DFT results

Calculations on monoclinic HfGeSiO6 in No. 3 with DFT (PBE) yield a mean atomic volume of 18.4 Å3/atom.
With DFT (PBEsol), we obtain for orthorhombic ordered Si0.5Ge0.5 in No. 44 (-0.75% equibiaxial strain in (100)) an energy relative to the unstrained structure of 1.502 meV per atom and a half-trace of the in-plane stress tensor (compression negative) of -1.431 GPa.
Calculations on monoclinic BaSnS2 in No. 14 ([010] axis strained uniaxially by +2%) with r2SCAN+rVV10 yield a harmonic average of the effective mass of holes over crystal directions of 0.479 m_0, an energy relative to the unstrained structure of 1.634 meV per atom and a uniaxial stress (tension positive) of 0.888 GPa.
With r2SCAN meta-GGA, we obtain for orthorhombic TiTaGe2Si2 in No. 22 a cell parameter a of 4.885 Å, a lattice constant b of 8.483 Å, a lattice parameter c of 8.719 Å, a calculated density of 7.909 g/cm^3 and an average nearest-neighbor distance ⟨dNN⟩ of 2.581 Å.
With DFT (PBEsol), we obtain for trigonal Al3NPAs in No. 156 (-1.6% equibiaxial strain in (0001)) an energy relative to the unstrained structure of 4.444 meV per atom and a half-trace of the in-plane stress tensor (compression negative) of -2.571 GPa.
Calculations on rhombohedral CrNbN2 in No. 166 with PET-OMat-S (machine-learned potential) yield a VRH shear modulus G of 111.7 GPa, an E_Hill of 296.8 GPa, an elastic stiffness constant C11 of 513.2 GPa, an elastic stiffness constant C12 of 237.2 GPa, an elastic stiffness constant C13 of 199.9 GPa and an elastic stiffness constant C33 of 353.9 GPa.
With PET-MAD-S 1.6 (machine-learned potential), we obtain for trigonal InAl5As2Sb4 in No. 156 a heat of formation of -0.33 eV atom⁻¹.
Calculations on tetragonal In2GaP3 in No. 119 with DFT (PBEsol) yield a mean atomic volume of 23.5 Å3/atom.